Calculated properties

compound, space group, method, modulus of rigidity (G) [GPa], Young's modulus (Y) [GPa]
NaCl-type AmTe, -, r²SCAN, 26, 64
orthorhombic Cs2 Ge2 O7 Si1, "Pmn2₁, orthorhombic", r2SCAN+rVV10, 30, 78